First-principles data

amorphous HfO2 surface with OH groups at a density of 6.7 nm⁻², following the adsorption step Ru(DMBD)(CO)3 → Ru(DMBD)(CO)2* + CO, reaction Ru(dmbd)(CO)2* + H2 → Ru(dmbd)(CO)2(H2) (which leaves the surface), at a gas pressure of 10 Pa, in a 1.19 nm² simulation cell by transition-state theory on r2SCAN+rVV10 (remark: not checked against measurements; one patch of a glass that a learned potential made; the precursor's own reaction is doubtful) → Arrhenius activation energy at 250 °C, relative to the adsorbed state 0.76 eV, log10 A (s⁻¹), reaction from the adsorbed state, 250 °C 12.8, log10(k/s⁻¹) from the adsorbed state at 250 °C 5.5, log10(k_−1/s⁻¹) for the reverse step at 250 °C 8.4, Arrhenius activation energy of the gaseous product's desorption step, 250 °C 0.75 eV, log10 A (s⁻¹) for desorption of the gaseous product at 250 °C 17.8